First-principles data

ordered Sc0.5Al0.5N [P3m1]
functional: LDA
theoretical bandgap: 2.99 eV

Pb2 Te3 Zn1 [P-3m1]
functional: r2SCAN
theoretical bandgap: 0.00 eV

MgZnMnO4 [Imma]
functional: PBE+U
ΔH_f: -2.23 eV atom⁻¹

Hf2 N5 Ti2 W1 [Imm2]
functional: MACE-MPA-0 (machine-learned potential)
V/N: 10.7 Å3/atom